r2SCAN+rVV10 run on unsupported (011) nanosheet comprising 8 cationic layers of m-HfO2 (P21/c), after replacement of 3 O with 3 NH per 37 Å² on each of the two surfaces (remark: not checked against measurements) finished: γ_surf (mean of both faces, relative to the crystal and free NH3 and H2O at 0 K) = 3.18 J/m², ΔE vs. bulk m-phase (P21/c) and free NH3 and H2O at 0 K = 924.3 meV per cation, reaction energy ΔE per replacement of O with NH on the pristine film, consuming NH3 and releasing H2O (negative if favourable) = 0.926 eV
RPBE//rev-vdW-DF2 run on O atom transfer from adsorbed HCHO to the Si-terminated NbSi2(10-12) surface, leaving CH2* (remark: the surface itself rearranges) finished: activation energy from the adsorbed reactant = 0.91 eV, E_a,app (from the gas-phase reactant) = -0.18 eV
r2SCAN with HSE06 band edges run on sinoite (disilicon dinitride oxide), ruthenium at the silicon position finished: zero-phonon line for hole capture in charge state -1 = 3.76 eV, Franck–Condon relaxation energy on hole trapping by the -1 charge state = 1.15 eV, average phonon energy ⟨ħω⟩ for hole trapping at a defect of charge -1 = 77 meV, lower bound on the Huang–Rhys factor S for hole capture in charge state -1 = 14.9, classical barrier for nonradiative hole capture in charge state -1 = 1.49 eV, emission FWHM at 300 K for hole capture in charge state -1 = 0.74 eV
r2SCAN+rVV10 run on 6-atom Mo cluster on bare Si0.5Ge0.5(100), with buckled dimers (p(2×2)), lowest-energy 2D structure, lying flat (remark: the flat form isn't level) finished: smallest Mo-Mo separation within the cluster = 2.29 Å, min. distance to a surface silicon atom = 2.47 Å, Q_Bader of the cluster = 1.38 e, sum of the Hirshfeld spin moments of the cluster atoms = 1.5 μB, cluster–substrate binding energy excluding the relaxation of the detached cluster (positive = bound) = 12.66 eV
optB88-vdW//r2SCAN+rVV10 run on W(110) (clean surface), reaction Hf(OtBu)4 → Hf(OtBu)3* + OtBu* (Hf(OtBu)4 = tetrakis(tert-butoxo)hafnium) at a full inhibitor layer of butanethiol (bound by BuSH → C4H9* + S* + ½ H2; 2.7 per nm²), less one molecule per cell,, supercell area of 1.48 nm² (remark: not checked against measurements; from a constrained structure, not a true saddle; the inhibitors move aside, over an unknown barrier) finished: ΔE‡ relative to the separated reactants = -0.12 eV, E_a from the adsorbed state = 1.42 eV, transition-state destabilization by the inhibitor (positive if raised), inhibited minus uninhibited surface at their respective best sites = 2.30 eV
rev-vdW-DF2 run on adsorbate-free Mo(110) surface, ordered monolayer of the phosphonic acid C12H27O3P (R-PO(OH)2 → RPO3* + H2, R = dodecyl), molecular coverage 3.58 nm⁻², 1 per periodic cell (remark: this kind of calculation missed its lab check; such tilts were far too large) finished: tail-group tilt (from surface normal) = 50 degrees
r2SCAN with semicore states run on In2O3 in the amorphous state, O atom (bonded to 3 In at 2.09 to 2.11 Å), non-defective cell, melt-quench realization 1 (remark: such values missed their lab check; a learned potential made the glass) finished: ¹⁷O quadrupolar coupling constant C_Q = 5.74 MHz
DFT-PBEsol run on otherwise H-passivated (110) surface of Si, band of the bend of SiH bonded to three Si (6 modes per cell) at the reacting site before the step Cl* + H* → HCl(g) (at two bonded surface atoms (Si-Cl and Si-H)), simulation cell of 1.3 nm² (remark: not checked against measurements) finished: absolute IR intensity A per cell (E-field perpendicular to the surface) = 2.9 km/mol
r2SCAN+rVV10 run on wurtzite ZnO with Li on 25% of the cation sites and B on 25% of the cation sites, stress-free, one quasi-random Zn24Li12B12O48 cell finished: mean Bader charge on Zn atoms = 1.30 e, mean Bader charge on Li atoms = 0.89 e, mean Bader charge on B atoms = 2.42 e, mean Bader charge on O atoms = -1.48 e
optB88-vdW//rev-vdW-DF2 run on NH3(ads) on O-precovered Ru(0001) with an O areal density of 7.9 × 10^14 cm⁻², A = 1.02 nm² (remark: the same calculation in rev-vdW-DF2 missed its lab check on clean surfaces) finished: adsorbate binding energy (negative = attractive) = -1.44 eV, adsorption energy difference from the bare surface (positive if weaker) = -0.27 eV
PBEsol ΔSCF on r2SCAN+rVV10 geometries run on silanol-terminated SiO2 (α-cristobalite, (101) face) with 4.9 single ≡Si–OH sites per nm², Al atom (in C3H7AlO; bonded to O, and to 2 O of the surface) of the adsorbed product of the step O-AlMe(OiPr)* + H → O-Al(OiPr)* + CH4 (earlier: AlMe2(OiPr) monomer binds at O-H and loses Me as CH4), surface coverage 0.61 nm⁻² (remark: its lab check passed, but had no case like this; its calibration, in a metal, may not carry over; the product may have lower forms) finished: Al 2p3/2 binding energy (referenced to the vacuum level of the adsorbate-free surface, calibrated to one measured line) = 79.92 eV
HSE06-D3(BJ)//r2SCAN+rVV10 run on bare β-Si3N4(0001), reaction Hf(NMe2)4 → Hf(NMe2)3* + NMe2* (dissociative adsorption), 1.50 nm² cell (remark: r2SCAN+rVV10 missed its lab check on barriers; a higher saddle may lie on the way; the saddle may be that of another motion) finished: activation barrier from the adsorbed state = 0.92 eV, ΔE_TS with reactants at infinite separation as reference = -5.72 eV
r2SCAN ΔSCF on HSE06 geometries run on commensurately strained Al0.25Ga0.75N on (0001) GaN, mean line of the regular N atoms inside the Al0.25Ga0.75N in a stack (remark: one small model of the interface; the alloy is an ordered stand-in; includes this model's interface dipole) finished: nitrogen 1s core-electron binding energy (ref. GaN VBM, single-line experimental calibration) = 395.66 eV
CCSD(T)//ωB97X-D3(BJ) run on process CHFClBr(g) + e⁻ → CHClBr(g) + F⁺(g) + 2e⁻ finished: thermodynamic threshold (T = 0 K) = 21.92 eV
transition-state theory on rev-vdW-DF2//r2SCAN+rVV10 (no better than guessing on published processes) run on adsorbate-free W(110) against non-crystalline Si3N4 with 4.3 NH2 and 4.3 NH per square nanometre, initial uptake of tris(tert-butoxy)(hydroxy)silane with no inhibitor, gas-phase precursor at a pressure of 10 Pa (remark: this method missed its lab check on sticking probabilities; first steps on ideal surfaces, not a film's selectivity; one patch of a glass that a learned potential made; the limits are for a further step that takes 1 s or no time; the slab has a lower form; this approach missed its lab check on selectivity; uptake on Si3N4 may be too low) finished: lower bound on the orders of magnitude by which uptake is faster on W(110) than on Si3N4 at 250 °C = 3.2, lower bound on the orders of magnitude by which uptake is faster on W(110) than on Si3N4 at 350 °C = 3.8, upper limit of the common logarithm of the uptake rate on W(110) divided by that on Si3N4, 250 °C = 5.5, upper limit of the common logarithm of the uptake rate on W(110) divided by that on Si3N4, 350 °C = 7.8
r2SCAN+rVV10 with HSE06 band edges run on hexagonal boron nitride, lithium at the boron position (remark: the host's gap may be too narrow) finished: acceptor level (0/-) above E_v = 2.62 eV, acceptor level (0/-) below E_c = 2.89 eV